DFT results

LaAuAs2 (space group P2_1/m) by DFT-r2SCAN => bulk modulus 83 GPa
K2Ag2HfTe4 (space group C222) by r²SCAN+rVV10 => density 5.50 g/cm³, cohesive energy 3.60 eV/atom
CsBaBi (space group P4/nmm) by r²SCAN+rVV10 => shear modulus 5 GPa, Young's modulus 13 GPa
Hg2Zn2OF6 (space group Fd-3m) by DFT-r2SCAN => density 7.76 g/cm³, energy above competing phases -32 meV/atom, cohesive energy 3.06 eV/atom
Rb2NiFeO4 (space group C2), transition: Néel by r²SCAN+U fit to orders, Monte Carlo => Néel temperature by the fit to orders 744 K
La4Cu3Sb8 (space group I-42m) by r²SCAN+rVV10 => volume 26 Å³ per atom
FeF4 (space group P21/c) by r²SCAN+U => formation energy -2.1 eV per atom
MoCoBe (space group Cmcm) by DFT-r2SCAN => density 8.06 g/cm³, cohesive energy 4.86 eV/atom, states at Fermi level 0.65 per eV per atom
NaBa2Sn2As4 (space group C2/m) by DFT-r2SCAN => volume 31 Å³ per atom
Cs3Au3SbAs (space group R-3m) by DFT-HSE06 => theoretical least direct gap 1.88 eV
LuB3O6 (space group P6_3) by DFT-PBE => volume 9 Å³ per atom
Rb2CuFeCl6 (space group Fm-3m) by r²SCAN+U+rVV10 => magnetic moment 0.0 μB per atom
Mg3TeO6 (space group R3) by r²SCAN+rVV10 => formation energy -2.4 eV per atom
Ca4Bi2N (space group I4/mmm) by DFT-PBE => density 5.12 g/cm³, energy above competing phases 51 meV/atom, cohesive energy 3.47 eV/atom, states at Fermi level 0.44 per eV per atom
KRuP (space group P4/nmm) by DFT-r2SCAN => shear modulus 14 GPa, Young's modulus 33 GPa
RbBe2CN3 (space group C2/c) by DFT-HSE06 => theoretical least direct gap 2.43 eV
LiBH4 (space group P6_3) by DFT-r2SCAN => density 0.74 g/cm³, energy above competing phases 29 meV/atom, cohesive energy 3.20 eV/atom; vs observed: LiBH4 (Pnma): density = 0.666 g/cm³
Ca3UO6 (space group R3) by DFT-r2SCAN => theoretical band gap 2.5 eV
AgCoF3 (space group R-3) by r²SCAN+U (remark: the magnetic order is undecided) => largest atomic moment 2.63 μB, magnetisation 0.50 T, lead of parallel spins over the best other order 0.0 meV per magnetic atom
Cs2La2CoS5 (space group P3m1) by r²SCAN+rVV10 => largest atomic moment 2.41 μB, magnetisation 0.00 T, lead of parallel spins over the best other order -58 meV per magnetic atom
Ti2Co4HgSn (space group R-3m) by DFT-r2SCAN => density 9.65 g/cm³, cohesive energy 4.19 eV/atom, states at Fermi level 0.365 per eV per atom
Rb4Sr(O2)3 (space group P-6) by DFT-r2SCAN => density 3.73 g/cm³, energy above competing phases 151 meV/atom, cohesive energy 3.24 eV/atom
PbBi2Se4 (space group R-3m) by DFT-r2SCAN => volume 30 Å³ per atom
Co3MnO4 (space group I-42m) by r²SCAN+U => largest atomic moment 3.90 μB, magnetisation 0.48 T, lead of parallel spins over the best other order -131 meV per magnetic atom